Calculations on TlRbSe$_{5}$ [Cm, monoclinic] with r²SCAN+rVV10 yield a mean Bader basin volume V$_{Bader}$ of Rb of 26.2 Å³, a mean Bader basin volume V$_{Bader}$ of Tl of 31.4 Å³ and a mean Bader basin volume V$_{Bader}$ of Se of 29.0 Å³. Calculations on Ba$_{4}$As$_{2}$Cl [R$\bar{3}$m, rhombohedral] with r²SCAN+rVV10 yield a mean Bader basin volume V$_{Bader}$ of Ba of 42.3 Å³, a mean Bader basin volume V$_{Bader}$ of As of 48.2 Å³ and a mean Bader basin volume V$_{Bader}$ of Cl of 36.6 Å³. With r²SCAN, we obtain for Al$_{7}$CuLaCa [P4mm, tetragonal] a mean Bader basin volume V$_{Bader}$ of Ca of 14.4 Å³, a mean Bader basin volume V$_{Bader}$ of La of 23.6 Å³, a mean Bader basin volume V$_{Bader}$ of Cu of 28.0 Å³ and a mean Bader basin volume V$_{Bader}$ of Al of 19.2 Å³. Calculations on PdIrBr6 [C2/m] with r²SCAN+rVV10 yield a mean Bader basin volume V$_{Bader}$ of Pd of 17.5 Å³, a mean Bader basin volume V$_{Bader}$ of Ir of 16.0 Å³ and a mean Bader basin volume V$_{Bader}$ of Br of 30.1 Å³. With r²SCAN, we obtain for La3Ni2Ga3 [C2/m] a mean Bader basin volume V$_{Bader}$ of La of 23.8 Å³, a mean Bader basin volume V$_{Bader}$ of Ni of 16.7 Å³ and a mean Bader basin volume V$_{Bader}$ of Ga of 24.5 Å³. With r²SCAN+rVV10, we obtain for Na$_{3}$NpO$_{4}$(OH)$_{2}$·6H$_{2}$O [C2/c, monoclinic] a mean Bader basin volume V$_{Bader}$ of Na of 8.4 Å³, a mean Bader basin volume V$_{Bader}$ of Np of 13.6 Å³, a mean Bader basin volume V$_{Bader}$ of O of 17.3 Å³ and a mean Bader basin volume V$_{Bader}$ of H of 1.9 Å³. With r²SCAN, we obtain for FeMnCaAs$_{2}$ [I$\bar{4}$m2, tetragonal] a mean Bader basin volume V$_{Bader}$ of Ca of 14.8 Å³, a mean Bader basin volume V$_{Bader}$ of Mn of 12.8 Å³, a mean Bader basin volume V$_{Bader}$ of Fe of 13.5 Å³ and a mean Bader basin volume V$_{Bader}$ of As of 28.0 Å³. With r²SCAN, we obtain for Cu$_{2}$Pt$_{3}$Pd [Fddd, orthorhombic] a mean Bader basin volume V$_{Bader}$ of Pd of 14.7 Å³, a mean Bader basin volume V$_{Bader}$ of Pt of 16.3 Å³ and a mean Bader basin volume V$_{Bader}$ of Cu of 10.6 Å³. With r²SCAN, we obtain for Mg2HfPd3 [Cmmm] a mean Bader basin volume V$_{Bader}$ of Mg of 5.8 Å³, a mean Bader basin volume V$_{Bader}$ of Hf of 13.4 Å³ and a mean Bader basin volume V$_{Bader}$ of Pd of 25.2 Å³. Calculations on CuGeON [Pmc2$_{1}$, orthorhombic] with r²SCAN yield a mean Bader basin volume V$_{Bader}$ of Cu of 16.1 Å³, a mean Bader basin volume V$_{Bader}$ of Ge of 8.2 Å³, a mean Bader basin volume V$_{Bader}$ of O of 15.5 Å³ and a mean Bader basin volume V$_{Bader}$ of N of 12.9 Å³. With r²SCAN, we obtain for CuTiZr [P4/mmm, tetragonal] a mean Bader basin volume V$_{Bader}$ of Zr of 19.2 Å³, a mean Bader basin volume V$_{Bader}$ of Ti of 13.5 Å³ and a mean Bader basin volume V$_{Bader}$ of Cu of 19.0 Å³. Calculations on Zn$_{4}$Pt$_{3}$Ir [P4/mmm, tetragonal] with r²SCAN yield a mean Bader basin volume V$_{Bader}$ of Ir of 17.8 Å³, a mean Bader basin volume V$_{Bader}$ of Pt of 18.2 Å³ and a mean Bader basin volume V$_{Bader}$ of Zn of 10.0 Å³. With r²SCAN, we obtain for NASICON-type KZr$_{2}$As$_{3}$O$_{12}$ a mean Bader basin volume V$_{Bader}$ of K of 21.7 Å³, a mean Bader basin volume V$_{Bader}$ of Zr of 10.1 Å³, a mean Bader basin volume V$_{Bader}$ of As of 7.8 Å³ and a mean Bader basin volume V$_{Bader}$ of O of 17.9 Å³. With r²SCAN+rVV10, we obtain for Ba$_{4}$P$_{2}$O [I4/mmm, tetragonal] a mean Bader basin volume V$_{Bader}$ of Ba of 28.3 Å³, a mean Bader basin volume V$_{Bader}$ of P of 45.4 Å³ and a mean Bader basin volume V$_{Bader}$ of O of 15.2 Å³. With r²SCAN+U, we obtain for LiCoC$_{2}$O$_{6}$ [R$\bar{3}$, rhombohedral] a mean Bader basin volume V$_{Bader}$ of Li of 3.1 Å³, a mean Bader basin volume V$_{Bader}$ of Co of 7.2 Å³, a mean Bader basin volume V$_{Bader}$ of C of 2.7 Å³ and a mean Bader basin volume V$_{Bader}$ of O of 11.6 Å³. With r²SCAN, we obtain for Sn$_{2}$Pd$_{8}$Te [I4/mmm, tetragonal] a mean Bader basin volume V$_{Bader}$ of Pd of 16.8 Å³, a mean Bader basin volume V$_{Bader}$ of Sn of 15.8 Å³ and a mean Bader basin volume V$_{Bader}$ of Te of 21.1 Å³.